First-principles data

At the r2SCAN+rVV10 level, a single Mo adatom at a close-packed step on Mo(110) with Al in every other edge site (remark: the adatom is metastable, as it's lower once it enters or rearranges the surface; the slab's magnetism may be an artefact; the added element's arrangement is assumed) shows an energy at the lower step edge relative to the terrace of -0.657 eV.